Simulation summary

Q: What does DFT-r2SCAN give for an ordered alloy with Rh on 1 of 16 W sites in W (Im-3m) (neutral W15Rh cell of symmetry Pm-3m) (remark: good to about 1 Å³)?
A: The volume change per Rh atom (from the pure host) is -1.6 Å³.